DFT results

Within r2SCAN, CuIn8O8 (Fm-3m) is found to have an E_form of -1.4 eV atom⁻¹.